Computed values

r2SCAN gives Yb₂AlSi₂ (P4/mbm) an average phonon frequency of the Yb atoms of 99 1/cm, an average phonon frequency of the Al atoms of 206 1/cm and an average phonon frequency of the Si atoms of 270 1/cm.
r2SCAN gives MgZrO₃ (R3̄) an average phonon frequency of the Mg atoms of 298 1/cm, an average phonon frequency of the Zr atoms of 235 1/cm and an average phonon frequency of the O atoms of 434 1/cm.
r²SCAN+rVV10 predicts that Cu₂HgSnSe₄ (Pmn2₁) has an average phonon frequency of 130 1/cm, a TD derived from the average phonon frequency of 250 K, a largest phonon band gap of 18 1/cm, a ZPE of 24.3 meV/atom and a constant-volume specific heat (Cv, 298 K) of 0.251 J g⁻¹ K⁻¹.
r²SCAN+rVV10 gives Ba₃AlAs₃ (Cmce) an average phonon frequency of the Ba atoms of 80 1/cm, an average phonon frequency of the Al atoms of 282 1/cm and an average phonon frequency of the As atoms of 127 1/cm.
r2SCAN predicts that LaRh2Si2 (I4/mmm) has an average phonon frequency of the La atoms of 114 1/cm, an average phonon frequency of the Rh atoms of 172 1/cm and an average phonon frequency of the Si atoms of 299 1/cm.
r2SCAN gives PtSnS (Pca21) an average phonon frequency of the Pt atoms of 128 1/cm, an average phonon frequency of the Sn atoms of 156 1/cm and an average phonon frequency of the S atoms of 281 1/cm.
r2SCAN gives K₂Al₂Si₃O₁₀ (Fdd2) an average phonon frequency of the K atoms of 91 1/cm, an average phonon frequency of the Al atoms of 485 1/cm, an average phonon frequency of the Si atoms of 601 1/cm and an average phonon frequency of the O atoms of 512 1/cm.
r²SCAN+rVV10 predicts that ordered ZrSe₀.₅S₁.₅ (C2/m) has an average phonon frequency of the Zr atoms of 152 1/cm, an average phonon frequency of the Se atoms of 150 1/cm and an average phonon frequency of the S atoms of 249 1/cm.
r2SCAN predicts that Cu₂PdO₄ (P1̄) has an average phonon frequency of the Cu atoms of 206 1/cm, an average phonon frequency of the Pd atoms of 241 1/cm and an average phonon frequency of the O atoms of 437 1/cm.
r2SCAN gives Cu₂HgSiS₄ (I4̄2m) an average phonon frequency of the Cu atoms of 111 1/cm, an average phonon frequency of the Hg atoms of 58 1/cm, an average phonon frequency of the Si atoms of 374 1/cm and an average phonon frequency of the S atoms of 273 1/cm.
r²SCAN+U gives V₂OF₅ (P1) an average phonon frequency of the V atoms of 332 1/cm, an average phonon frequency of the O atoms of 435 1/cm and an average phonon frequency of the F atoms of 299 1/cm.
r²SCAN+U gives MgNi₂TeO₆ (P2₁/c) an average phonon frequency of the Mg atoms of 280 1/cm, an average phonon frequency of the Ni atoms of 207 1/cm, an average phonon frequency of the Te atoms of 263 1/cm and an average phonon frequency of the O atoms of 470 1/cm.